Calculated properties

| crystal | symmetry | system | method | result |
|---|---|---|---|---|
| Ga3AlP2N2 | Pm | - | MACE-MPA-0 (machine-learned potential) | polycrystalline longitudinal sound velocity 5.580 km s⁻¹; polycrystalline transverse sound velocity 3.042 km s⁻¹; Debye temperature derived from elastic moduli 403.6 K |
| IrSnTe4 | C2/m | +4.5% uniaxial strain along [001] | PET-OMAD-S (machine-learned potential) | strain energy per atom 9.703 meV per atom; σ_uniaxial (tensile > 0) 2.755 GPa |